crystal  space group  method  formation energy [eV/atom]  observed
NaFe2Si2  I4/mmm, no. 139  DFT-r2SCAN  0.0  -
MgZnTe2  P-4m2, no. 115  DFT-r2SCAN  -0.8  -
Mn2Ir  Cmmm, no. 65  DFT-r2SCAN  -0.4  -
Ba8SrB6N12  Pm-3m, no. 221  DFT-r2SCAN  -1.2  -
V6MnGa  P4/mmm, no. 123  DFT-r2SCAN  -0.1  -
BiCuTe2  Pnma  r2SCAN+rVV10  -0.1  BiCuTe2 (phase not stated): formation enthalpy = -61.3 kJ/mol, or -0.159 eV/atom (298 K, EMF)
PrIrIn2  Cmcm, no. 63  DFT-r2SCAN  -0.7  -
Ga3Se4  Fd-3m  DFT-r2SCAN  -0.5  -